Calculated properties

* AlCl3 adsorbed on a free monolayer of h-BN, coverage 0.74 per nm², intact: r2SCAN+rVV10 shortest bond from adsorbate Al to surface N 2.15 Å, largest change in Al-Cl bond length on adsorption 0.044 Å